First-principles data

When MoPtTi [Cmmm] is calculated with SevenNet-l3i5 (machine-learned potential) (remark: doubtful: it relaxed to a cell whose proportions differ from the given one's by over 8%; without LO-TO splitting), the highest-frequency Γ mode without LO–TO splitting is 250 1/cm.
We ran r²SCAN on InAl₁₁O₁₇ [P6₃/mmc] (+1% equibiaxial strain in (10-10)) (remark: without LO-TO splitting) and found that its highest-frequency Γ mode without LO–TO splitting is 998 1/cm.
We ran SevenNet-l3i5 (machine-learned potential) on VTi₅ZrN₇ [R3m] (remark: without LO-TO splitting) and found that its highest-frequency Γ mode without LO–TO splitting is 634 1/cm.
When TiMnIrSn [F-43m] is calculated with GGA-PBEsol (remark: without LO-TO splitting), the highest-frequency Γ mode without LO–TO splitting is 238 1/cm.
We ran MACE-MPA-0 (machine-learned potential) on KScSiSe₂S₂ [P2₁] (remark: without LO-TO splitting) and found that its highest-frequency Γ mode without LO–TO splitting is 516 1/cm.
We ran GGA-PBEsol on KZnInCl₆ [P312] (remark: without LO-TO splitting) and found that its highest-frequency Γ mode without LO–TO splitting is 273 1/cm.
We ran r²SCAN on HfVCoSi2 [I-4m2] (remark: doubtful: it relaxed to a cell whose proportions differ from the given one's by over 8%; without LO-TO splitting) and found that its highest-frequency Γ mode without LO–TO splitting is 540 1/cm.
When BaMgAsH [P4/nmm] is calculated with PBEsol+D3 (remark: without LO-TO splitting), the highest-frequency Γ mode without LO–TO splitting is 829 1/cm.
We ran optB88-vdW on PoSe₂ [C2/m] (remark: without LO-TO splitting) and found that its highest-frequency Γ mode without LO–TO splitting is 162 1/cm.
We ran MACE-MPA-0 (machine-learned potential) on MgBi₂O₆ [Cmmm] (remark: without LO-TO splitting) and found that its highest-frequency Γ mode without LO–TO splitting is 616 1/cm.
We ran rVV10 on C₈H₅NiS₅ [P2₁] (under an applied pressure of 6 GPa) (remark: without LO-TO splitting) and found that its highest-frequency Γ mode without LO–TO splitting is 3224 1/cm.
When B₅N₄As [Imm2] is calculated with PET-MAD-S 1.6 (machine-learned potential) (remark: without LO-TO splitting), the highest-frequency Γ mode without LO–TO splitting is 1091 1/cm.
When Ru₇Pt [P-6m2] is calculated with MACE-MPA-0 (machine-learned potential) (remark: without LO-TO splitting), the highest-frequency Γ mode without LO–TO splitting is 223 1/cm.
When PtAgCu2Al6 [P3m1] is calculated with EAM (force field) (remark: without LO-TO splitting), the highest-frequency Γ mode without LO–TO splitting is 301 1/cm.
We ran PET-OMat-S (machine-learned potential) on Cs4RbKSb2 [P-62m] (remark: without LO-TO splitting) and found that its highest-frequency Γ mode without LO–TO splitting is 111 1/cm.
We ran SevenNet-0 (machine-learned potential) on CdPtF₆ [P-31c] (remark: without LO-TO splitting) and found that its highest-frequency Γ mode without LO–TO splitting is 586 1/cm.